1. L21 AlRu2Nb, neutral Al_Ru, 32-atom supercell: SCAN (remark: doubtful) density of electronic states g(E) within roughly 0.4 eV on either side of the Fermi level 0.165 states/eV per atom
2. NiFe4 (space group #87): EAM (force field) GH 84.89 GPa, modulus of elasticity (Hill average) 224.7 GPa, stiffness matrix element C11 310.9 GPa, stiffness matrix element C12 109.2 GPa, stiffness matrix element C13 201.5 GPa, stiffness matrix element C33 289.6 GPa
3. ZnHgTe2 (space group #160), (11-20) face, 4.4 Å thick film: PBE E_vac − E_CBM 3.22 eV
4. β-iron monoboride (space group #62), Co_Fe, x_Co = 12.5%: PBE unit-cell parameter a 5.373 Å, unit-cell edge length b 2.965 Å, c-axis length 3.980 Å, average distance from the dopant site to its 7 nearest neighbors 2.123 Å, change in cell volume per atom -0.274 %